First-principles data

According to r2SCAN, the (100) surface of KUO3 [Pm-3m] has an ionization potential (IP) of 2.6 eV.